| compound | space group | case | theory | result |
|---|---|---|---|---|
| PtSi3Th2 | #44 | (101) surface plane | r²SCAN+rVV10 | surface energy 1.73 J/m^2 |
| GaAs grown in a hydrogen ambient (10^−1 bar, 720 °C, anion share 0.5) with Zn at a doping level of 10^17.85 cm⁻³ and given a post-growth anneal at 400 °C | - | - | HSE (33% exact exchange) defect energies in mass action | log10 of the hole concentration in cm⁻³ 17.78; dopant chemical potential relative to saturation -0.776 eV |
| PtTe | R-3m | - | r²SCAN+D4 | E_exfol 37.2 meV/Å^2 |
| RbLaCu2Sb2 | P-3m1 | - | r²SCAN | heat of formation -0.70 eV/atom |
| Ba2Rh3Sc | #71 | - | r²SCAN | density ρ 6.88 g cm⁻³; E_coh 4.42 eV/atom; density of states at the Fermi level 0.824 per eV per atom |
| GaAlPSe | R3m | (0001) surface | DD-RSH-CAM, with the vacuum from r²SCAN+rVV10 | DD-RSH-CAM ionization potential 5.11 eV; EA (DD-RSH-CAM) 2.98 eV |
| K3P3W | #198 | - | r²SCAN+rVV10 | total magnetic moment per atom 0.00 Bohr magnetons per atom |
| (Be, Te)-codoped GaAs (10^19.85 and 10^18.8 cm⁻³, respectively) grown at 1000 °C with anion share 0.65 under a hydrogen partial pressure of 10^−1 bar and post-annealed at 475 °C | - | - | HSE (33% exact exchange) defect energies in mass action | log10 of the hole concentration in cm⁻³ 19.81; log10 of the compensating charge density in e/cm³ 18.48; dopant chemical potential relative to saturation -0.189 eV |